DFT results

optB88-vdW//rev-vdW-DF2 predicts that the reaction CH3C(C)CHC(C)C* → CH3C(C)CHCC* + C* on Ru(0001) (remark: not checked against measurements) has an energy of reaction with all species adsorbed separately of -0.23 eV.

r²SCAN+rVV10//rev-vdW-DF2 gives the reaction cyclo[CCCHCHCH]* → CCHCHCHC* on Mo(110) precovered with 10.7 O per nm² (1.12 nm² surface supercell) (remark: not checked against measurements; the layer rearranges into a higher form than its reference, and a lower one may exist; the layer has a lower arrangement that the search missed) an energy of reaction with all species adsorbed separately of -0.49 eV.

HSE06-D3(BJ)//r²SCAN+rVV10 gives the reaction [C4H12NSi]* + Mo(cht)(CO)3 → [C4H12NSi]Mo(cht)(CO)2* + CO (Mo(cht)(CO)3 = tricarbonyl(cycloheptatriene)molybdenum) at a full inhibitor layer of bis(dimethylamino)dimethylsilane (bound by SiMe2(NMe2)2 + H* → SiC4H12N* + C2H7N; 2.1 per nm²), less one molecule per cell, on non-crystalline SiO2 with 4.1 surface OH groups per square nanometer (1.45 nm² surface unit cell) (remark: not checked against measurements; one patch of a glass that a learned potential made; the reference layer relaxed to a lower form; the slab has a lower form) a ΔEr for forming the adsorbed products from the non-interacting reactants of 0.61 eV and a ΔEr for non-interacting reactants going to non-interacting products of 0.85 eV.

r²SCAN+rVV10//rev-vdW-DF2 predicts that the reaction Ir(acac)3* + O* → Ir(acac)2* + CH3C(O)2CHC(CH3)O* on Ir(211) (acac: acetylacetonate) (remark: this method puts whole depositions too far uphill) has an energy of reaction with all species adsorbed separately of -2.48 eV.

RPBE//r²SCAN+rVV10 gives the reaction BuNH2 → C4H10N* + H* (by C-H scission; BuNH2 = butylamine) on W (110), bare (1.13 nm² surface unit cell) (remark: not checked against measurements) an energy change from isolated reactants to adsorbed products, surface annealed of -0.60 eV.

rev-vdW-DF2//r²SCAN+rVV10 gives the reaction [C2H2N3]* + Ru(tmm)(CO)3 → [C2H2N3]Ru(tmm)(CO)2* + CO (Ru(tmm)(CO)3 = tricarbonyl(trimethylenemethane)ruthenium) at a full inhibitor layer of 1,2,4-triazole (bound by triazole → C2H2N3* + ½ H2; 5.6 per nm²) on TiN (100), bare (1.78 nm² surface unit cell) (remark: not checked against measurements) a ΔEr for forming the adsorbed products from the non-interacting reactants of 0.20 eV and a ΔEr for non-interacting reactants going to non-interacting products of 0.45 eV.

r²SCAN+rVV10//rev-vdW-DF2 gives (CH3)3CN(ads) → CH3C(CH3)CH3(ads) + N(ads) on Si-terminated tetragonal WSi2(112) (remark: not checked against measurements) an energy of reaction with all species adsorbed separately of -0.71 eV.

RPBE//r²SCAN+rVV10 gives the reaction SnH3* + H* → SnH2* + H2(g) (elimination from an adsorbed fragment; the group's H leaves with the other site's H) at neighbouring atoms of two dimers in one row (Ge-SnH3 and Ge-H) on 2×1-reconstructed Si(001), otherwise H-terminated (surface cell area 2.36 nm²) (remark: not checked against measurements) a reaction energy to separated products at the most favourable site found of 0.28 eV.

RPBE//rev-vdW-DF2 gives the reaction cyclo[C(CH3)CH2CH2CHCH]* → MeCpH* + H* on Rh(211) (MeCpH: 1-methylcyclopentadiene) (remark: not checked against measurements) an energy of reaction with all species adsorbed separately of -0.34 eV.

r²SCAN+rVV10//rev-vdW-DF2 predicts that surface decomposition of SiBr2Cl* to SiBrCl* + Br* on the Si termination of NbSi2(10-12) (remark: not checked against measurements) has an energy of reaction with all species adsorbed separately of -0.52 eV.

rev-vdW-DF2 gives the surface reaction CH3CH(C)NCHCNC(CH2)CH2(ads) + O(ads) → CH3CH(C)NCHCNC(CH)CH2(ads) + OH(ads) on Ni(111) (remark: not checked against measurements) an energy of reaction with all species adsorbed separately of 0.74 eV.